Simulation summary

Q: What does binary-encounter-Bethe (BEB) theory on Hartree-Fock orbitals with an ωB97M-V threshold give for gaseous Ni(CO)3(NH3) (name: amminetricarbonylnickel) (remark: not checked against measurements; its ionization threshold is unsure; Hartree-Fock's electronic state may differ from DFT's)?
A: The total cross section for ionization by electron impact at 8 eV is 0.0976 Å², the total cross section for ionization by electron impact at 10 eV is 0.429 Å², the total cross section for ionization by electron impact at 12 eV is 0.827 Å², the total cross section for ionization by electron impact at 15 eV is 1.49 Å², the total cross section for ionization by electron impact at 20 eV is 3.30 Å² and the total cross section for ionization by electron impact at 30 eV is 7.51 Å².

Task: estimate the r2SCAN+rVV10 result for Pb-substituted polar orthorhombic Hf0.5Zr0.5O2 with Pb on 6.25% of cation sites and 3.12% of the O sites vacant to compensate it (zero stress, one Hf15Zr15Pb2O62 special quasirandom structure (SQS)).
Answer: mass density ρ 8.356 g/cm3 and effective frequency of the polar phonons 298 1/cm

Task: estimate the harmonic transition-state theory on optB88-vdW//rev-vdW-DF2 result for the reaction SiHF* → SiH* + F* on Mo(111) (remark: the same calculation in rev-vdW-DF2 missed its lab check on barriers).
Answer: log10 of the rate constant of the forward reaction in s⁻¹ at 200 °C 10.9, log10 of the rate constant of the forward reaction in s⁻¹ at 300 °C 11.3, log10 of the rate constant of the forward reaction in s⁻¹ at 400 °C 11.5 and log10 of the reverse reaction rate per site in s⁻¹ at unit coverages and 300 °C 7.5

Task: estimate the PBEsol result for Si self-diffusion along the Σ9 (221)[1-10] symmetric tilt grain boundary in diamond-cubic Si (charge 0) (remark: not checked against measurements).
Answer: self-interstitial formation energy in Si 2.18 eV

Q: What does r2SCAN+rVV10//rev-vdW-DF2 give for the reaction Al(CH3)2(Cp)* → Al(CH3)2* + (Cp)* on Al/Ir-terminated IrAl(110) (remark: the same calculation in rev-vdW-DF2 missed its lab check)?
A: The activation energy from the adsorbed reactant is 0.69 eV and the energy of the activated complex relative to the reactant in the gas phase is -2.94 eV.

Task: estimate the r2SCAN+rVV10 result for a 2-atom Co cluster on bare NiSi(010), in the setting Pnma, whose b is the shortest axis (minimum-energy geometry found, adsorbate–surface reaction allowed) (remark: this method missed its lab check; may include a change of the surface itself; it reacts with the surface, and a lower structure may well be missing; the thin slab distorts; the surface is metastable, as it has a lower form; the reference is hcp Co, though this method puts fcc lower).
Answer: energy per atom above the bulk-metal reference -0.12 eV

Q: What does harmonic transition-state theory on RPBE//rev-vdW-DF2 give for Rh(CH3CH(CH2)CH3)(PF3)2* → Rh(PF3)2* + CH3CH(CH2)CH3* on the Al/Rh-terminated RhAl(110) surface?
A: The log10 of the rate constant of the forward reaction in s⁻¹ at 200 °C is 6.4, the log10 of the rate constant of the forward reaction in s⁻¹ at 300 °C is 7.5, the log10 of the rate constant of the forward reaction in s⁻¹ at 400 °C is 8.3 and the log10 of the reverse reaction rate per site in s⁻¹ at unit coverages and 300 °C is 1.0.

Task: estimate the unimolecular rate theory on r2SCAN-D4//PBE0-D3(BJ) result for gaseous Al(CH3)2I (N2 bath gas at 100 Pa, reactant at 10 Pa) (remark: the same calculation in ωB97M-V missed its lab check on main-group rates).
Answer: decadic logarithm of the maximum total rate coefficient for single-step unimolecular decomposition in s⁻¹ at 100 °C -25.8, decadic logarithm of the maximum total rate coefficient for single-step unimolecular decomposition in s⁻¹ at 200 °C -16.5, decadic logarithm of the maximum total rate coefficient for single-step unimolecular decomposition in s⁻¹ at 300 °C -10.4, decadic logarithm of the maximum total rate coefficient for single-step unimolecular decomposition in s⁻¹ at 400 °C -6.2 and temperature giving an upper bound of 0.01 s⁻¹ on the total first-order rate constant for one-step unimolecular decomposition 545 °C